GB diffusion of C in bcc Mo (along the Σ5(210)[001] STGB) | DFT-PBEsol (remark: the same calculation in r2SCAN missed its lab check) | migration barrier of the interstitial C (along [001]) 1.61 eV | migration barrier of the interstitial C (along [1-20]) 1.99 eV
aluminum nitride, (Hf_Al + O_N) complex, -1 charge state, S = 1/2, symmetry close to Cs | DFT-HSE06 | net spin on all the Al atoms 0.32 electrons | net spin on all the Hf atoms 0.41 electrons | net spin on all the N atoms 0.25 electrons | net spin on all the O atoms 0.02 electrons